interstitial H in amorphous InGaZnO4, 168-atom sample no. 2 by HSE06 + transition-state theory with r2SCAN prefactors (remark: a learned potential made the glass; the activation energy is too high, to judge by measurements) => activation energy of the defect's diffusivity (charge +1, 100 to 400 °C) 1.08 eV, log10 of the diffusivity's Arrhenius prefactor in cm²/s (charge +1, 100 to 400 °C) -1.9